First-principles data

* VSe (space group Cmcm), W substituting for V, 1 in 16: HSE06 calculated largest gap near E_F 1.080 eV, calculated occupied-unoccupied gap 1.080 eV, net spin magnetisation per cell 1 μB, maximum spin magnetic moment on a single atom 2.570 μB
* tetragonal Ca2Ag (space group I4/mcm): PET-OMAD-S (machine-learned potential) (remark: without LO-TO splitting) highest-frequency Γ mode without LO–TO splitting 179 cm-1